[Cu(C2H8N2)2(H2O)]²⁺ dissolved in water, square pyramidal, doublet, ligand bound by 4 amine N; ligand, in any protonation state: ethylenediamine by ωB97M-V/SMD//B3LYP-D4 with 12 explicit outer waters => intrinsic atomic orbital charge summed over the explicit outer waters 0.28 e
Rh(CH2CHCH2)3* + H* → Rh(CH2CHCH2)2* + CH3CHCH2* on Rh(111) (12.7 H/nm² precoverage), 1.57 nm² cell by RPBE//rev-vdW-DF2 (remark: the path may rise further; only an estimate, as no saddle converged) => activation energy E_a (reference: reactants adsorbed separately) 0.45 eV
β-phase Si3N4 (0001) surface with areal densities of 6.0 NH2/nm² and 6.0 NH/nm², band of the N-H stretch of weakly hydrogen-bonded NH bonded to two Si (2 modes per cell) at the reacting site before the step Mo(CO)6 → Mo(CO)5* + CO, 1.5 nm² cell by r2SCAN+rVV10 (remark: not checked against measurements) => infrared intensity I_⊥ (per cell, field perpendicular to the surface plane) 22 km/mol
Pd2B (#58) by DFT-HSE06 (remark: not checked against measurements) => specific Sharvin conductance, (111) plane 0.539 ×10¹⁵ S/m², orientation-averaged ballistic conductance per unit area 0.612 ×10¹⁵ S/m²
Ru(0001) under 1.5% of biaxial compression by r2SCAN+rVV10 => work function φ 5.23 eV
sublimation Al2(C7H13N2)2(Me)4(s) → Al2(C7H13N2)2(Me)4(g) (C7H13N2 has SMILES CC(C)[N-]C1=NCCC1), molecular crystal, space group P21/c, 2 formula units per primitive cell by PBE0-D4//rev-vdW-DF2 (remark: the same calculation in rev-vdW-DF2 missed its lab check on differences between like compounds) => static-lattice sublimation energy 123.6 kJ/mol, Δ_subH at 298 K 118.5 kJ/mol, DFT-D4 dispersion term in the electronic sublimation energy 133.1 kJ/mol
amorphous InGaZnO4, Zn atom (bonded to 4 O; to 5 O without the defect; 2.48 Å from the defect) at an O vacancy holding two H (charge +2; as one H on metal and a hydroxyl; the missing O was bonded to 2 In, 1 Ga and 1 Zn; nearest metals Ga at 2.0 Å, In at 2.2 Å, Zn at 2.5 Å, In at 2.5 Å and Zn at 3.2 Å) by DFT-r2SCAN (remark: such values missed their lab check; a learned potential made the glass) => electric quadrupole interaction constant C_Q(⁶⁷Zn) 30.0 MHz, electric field gradient asymmetry parameter 0.48
silicon, F–Sb complex (F_{i}–Sb_{Si}), charge 0, C3v symmetry by DFT-r2SCAN => defect bond length d_F-Si from a single-k-point calculation in the 64-site supercell 1.750 Å, net spin magnetic moment 0 μ_B